- cubic magnesium zirconium sulfide (Mg6ZrS8) [Fm-3m, No. 225]: GGA-PBEsol hole effective mass mh* harmonically averaged over directions 0.579 mₑ, G_Hill 44.42 GPa, Young's modulus (Voigt–Reuss–Hill average) 109.2 GPa, C11 126.8 GPa, C12 37.24 GPa
- Ca2SiGeO6 [Fm-3m]: GGA-PBEsol hole effective mass mh* harmonically averaged over directions 0.881 mₑ, G_Hill 141.8 GPa, Young's modulus (Voigt–Reuss–Hill average) 347.5 GPa, frequency of the highest optical mode at Γ in the computed cell 896.3 1/cm, Poisson's ratio from the Hill-averaged bulk and shear moduli 0.225, aggregate compressional wave velocity VP 9.210 km/s